Simulation summary

We ran r²SCAN on substitutional In on the Sn site (InSn) in tetragonal rutile tin(IV) oxide and found that its nearest-neighbor In-O distance (charge state 0) is 2.09 angstrom, its In off-site displacement, q = 0 is 0.12 angstrom, its nearest-neighbor In-O distance (charge state -1) is 2.11 angstrom and its In off-site displacement, q = -1 is 0.00 angstrom.
When substitutional In on the Zr site (InZr) in ordered Hf0.5Zr0.5O2 (P-1) (ordered alloy) is calculated with r²SCAN, the nearest-neighbor In-O distance (charge state +1) is 2.09 angstrom, the In off-site displacement, q = +1 is 0.21 angstrom, the nearest-neighbor In-O distance (charge state 0) is 2.11 angstrom, the In off-site displacement, q = 0 is 0.12 angstrom, the nearest-neighbor In-O distance (charge state -1) is 2.11 angstrom and the In off-site displacement, q = -1 is 0.05 angstrom.